| Compound | Space group | System | experiment | Functional | Remark | Result |
|---|---|---|---|---|---|---|
| (100) RbKCaH4 surface | I4mm | t_film = 6.6 Å | - | HSE12s | - | computed E_g^dir 3.925 eV |
| GeSbTe3 | - | Se-on-Sb substitution in a sheet, on 1 of 8 sublattice sites | - | r²SCAN+SOC | - | electron work function 4.96 eV |
| Cs4KNaAs2 | P-6m2 | - | - | HSE06 | - | E_form -0.34 eV per atom |
| (110) Y8IrZn2 surface | C2/m | t_film = 4.8 Å | - | PET-MAD-S 1.6 (machine-learned potential) | - | specific surface energy 1.01 J/m^2 |
| (001) RhCo3Ni2Al6 surface | C2/m | t_film = 6.1 Å | - | HSE06 | - | computed energy gap 0.00 eV |
| ScCr2Te4 | C2/m | (110) surface, 11.3 Å film | - | r²SCAN | - | avg. NN distance r_NN 2.738 angstrom; extent of the slab's atomic coordinates along the surface normal 10.45 angstrom; minimum interatomic distance 2.652 angstrom |
| Li2TlMnBr6 | P-1 | neutral vacancy on the Br sublattice (site 3 of 3), supercell size: 30 atoms | - | r²SCAN | - | net spin magnetization integrated over the cell 13 μ_B; max. atomic spin moment m_s 4.485 μ_B |
| ScPd2In7 | I4/mmm | - | - | r²SCAN | - | E_form -0.47 eV per atom |
| (110) SrCa2Al surface | P4mm | t_film = 8.2 Å | - | r²SCAN | - | electron work function 2.92 eV |
| trilead tetraoxide (Pb3O4) | Pbam | As-on-Pb substitution (site 1 of 2), on 1 of 12 sublattice sites | undoped Pb3O4 (P42/mbc): band gap 2.1 eV (diffuse reflectance spectroscopy) | HSE06 | doubtful: a missing or small moment may come from starting with too little spin, or none | computed max. energy gap near E_F 0.611 eV; computed electronic gap between occupied and empty levels 0.000 eV; net spin magnetization integrated over the cell 0.000 μ_B; max. atomic spin moment m_s 0.000 μ_B |
| HfPt4S2Se8 | P-3m1 | neutral Se vacancy (site 4 of 4), 45-atom cell | - | rVV10 | - | DOS within ~0.4 eV of E_F 0.230 states/eV per atom |
| Ta5MoN6 | P-6 | P-on-N substitution, 16.7% P doping | - | r²SCAN+SOC | - | DOS within ~0.4 eV of E_F 0.293 states/eV per atom |
| Co5Ni3Si4 | Pm | neutral vacancy on the Si sublattice (site 4 of 4), supercell size: 24 atoms | - | r²SCAN+rVV10 | - | DOS within ~0.4 eV of E_F 0.592 states/eV per atom; electron spin polarization in an energy window around E_F -39.09 %; net spin magnetization integrated over the cell 11.05 μ_B; max. atomic spin moment m_s 1.420 μ_B |
| (010) Mg2Cd3STe4 surface | Cm | t_film = 6.7 Å | - | HSE06 | - | computed E_g^dir 2.670 eV |
| (110) zinc-blende beryllium monoxide surface | - | t_film = 10.8 Å | - | r²SCAN | - | E_vac − E_VBM 7.54 eV |
| ilmenite nickel titanium trioxide | R-3 | - | ordered moment 2.2 μB (trigonal, for Ni, 4.2 K) | LDA+U | - | max. atomic spin moment m_s 1.687 μ_B |
| ZnPS3 | - | Ag-on-Zn substitution in a sheet, on 1 of 6 sublattice sites | - | r²SCAN | - | electron work function 6.19 eV |
| Y4InSe3 | I4/mmm | - | - | LDA | - | DOS within ~0.2 eV of E_F 0.292 states/eV per atom |
| CuCd2InSe4 | Cm | neutral Cd-on-In antisite, supercell size: 32 atoms | - | r²SCAN | - | mean outward relaxation of the nearest neighbours around the defect 0.022 angstrom; maximum displacement of a host atom from its unrelaxed position 0.082 angstrom |
| (100) KBiO2 surface | C2/c | t_film = 6.4 Å | - | r²SCAN | - | specific surface energy 0.49 J/m^2 |
| Co3NiO8 | R-3m | sheet, 1 layer | - | r²SCAN+rVV10 | - | DOS within ~0.2 eV of E_F 0.571 states/eV per atom; electron spin polarization in an energy window around E_F -99.95 %; max. atomic spin moment m_s 0.753 μ_B |
| CuCd2GaS4 | Cm | Ge-on-Ga substitution, on 1 of 4 sublattice sites | - | r²SCAN+rVV10 | doubtful: it includes the strain energy of another functional's geometry | substitution energy 1.76 eV |
| RuCo4Ni3 | Pmm2 | - | - | PET-OMat-S (machine-learned potential) | - | softest optical mode frequency at q = 0 (negative if unstable) 75.22 cm⁻¹ |
| Y2VO5 | C2/c | S-on-O substitution (site 2 of 5), on 1 of 20 sublattice sites | - | HSE06 | - | computed max. energy gap near E_F 2.495 eV; computed electronic gap between occupied and empty levels 2.495 eV; net spin magnetization integrated over the cell 4 μ_B; max. atomic spin moment m_s 0.769 μ_B |